VW2C2N (Amm2) | PBEsol | volume: 9.7 Å³/atom
VTe2 (P-3m1) | LDA (remark: doubtful; without LO-TO splitting) | highest zone-center phonon: 290 cm-1
Ag6Zn (C2/m) | SG4 | density of states within about 0.2 eV of the Fermi level: 0.275 states/eV per atom
barium cyanamide (BaCN2) (R-3m) | SCAN+rVV10 | volume: 20.1 Å³/atom
CoNi2Ga3 (P4/mmm) | SevenNet-0 (machine-learned potential) | bulk modulus: 158 GPa
Mg2GeSe4 (Fd-3m) | PET-MAD-S 1.6 (machine-learned potential) (remark: without LO-TO splitting) | highest zone-center phonon: 319 cm-1
LuVS4 (C2/c), on the lattice of LuNbS4 | BEEF-vdW | density of states within about 0.4 eV of the Fermi level: 0.269 states/eV per atom
Mn2Ni3Cu (P4/mmm) | PBEsol+DMFT | largest lasting moment of a d shell in the paramagnet: 2.842 μB | largest instantaneous moment of a d shell: 3.192 μB
iron(II) sulfide (FeS) (P6_3/mmc) | BLYP (remark: doubtful) | mean Fermi velocity: 2.036 10⁵ m/s
InScAl3N5 (R3m), +1.2% uniaxial strain along [0001] | PBEsol | energy relative to the unstrained cell: 1.713 meV/atom | uniaxial stress, positive in tension: 3.772 GPa
Ta2AlC MAX phase | r²SCAN | resistivity from phonons at 300 K (in the basal plane): 9.912 μΩ cm | resistivity from phonons at 300 K (along c): 53.67 μΩ cm | electron-phonon coupling constant λ: 0.320 | electrons' mean free path at 300 K: 10.65 nm [measured: resistivity 25.6 μΩ cm (ceramic), resistivity 23 μΩ cm (273 K)]
cobalt hexafluorozirconate (CoZrF6) (R-3), at 3 GPa | r²SCAN | lowest optical phonon at the zone centre (negative if imaginary): 117.6 cm⁻¹
MnPt8 (I4/mmm), +6.75% shear strain between [100] and [001] | HISS | magnetic moment: 0.87 μB/atom
Ca2ThS4 (Cmmm), -4.5% uniaxial strain along [001] | r2SCAN+D3(BJ)-ATM | lowest optical phonon at the zone centre (negative if imaginary): 63.51 cm⁻¹ | mean electronic relative permittivity: 4.620 | long-wavelength refractive index (mean over directions): 2.150
iridium monoboride (IrB) (Cmcm), on the lattice of NiB | r²SCAN | calculated band gap: 0.00 eV
Ti3Mo4 (R3m) | LDA | calculated band gap: 0.00 eV
h-boron nitride (P6_3/mmc), +1.5% shear strain between [0001] and [1-100] | GFN1-xTB (tight binding) | energy relative to the unstrained cell: 0.002 meV/atom | shear stress: 0.005 GPa
Sc3TiN4 (Cmmm) | MACE-MPA-0 (machine-learned potential) | formation energy: -1.93 eV/atom
ordered Sn0.5Ge0.5S0.25Te0.75 (R3m), -1.5% biaxial strain in the (0001) plane | PET-OMat-S (machine-learned potential) | mean lattice thermal conductivity at 300 K: 1.137 W/(m K) | lattice thermal conductivity across the c axis at 300 K: 1.358 W/(m K) | lattice thermal conductivity along the c axis at 300 K: 0.695 W/(m K) | mean lattice thermal conductivity at 300 K with a single isotope of each element: 1.146 W/(m K)
laitakarite (Bi4Se2S) | GFN1-xTB (tight binding) | bulk modulus: 80 GPa
ordered Hf0.75Ti0.25RhAs (P-43m) | LDA | calculated band gap: 0.57 eV
Sn3Ge2Te10 (P-3m1) | SOGGA | density of states within about 0.4 eV of the Fermi level: 0.647 states/eV per atom
AlBNAs (R3m) | r²SCAN | volume: 12.4 Å³/atom
stannite Cu2HgSnSe4 (I-42m), +0.5% uniaxial strain along [110] | SevenNet-l3i5+D3(BJ) (machine-learned potential) | energy relative to the unstrained cell: 0.087 meV/atom | uniaxial stress, positive in tension: 0.230 GPa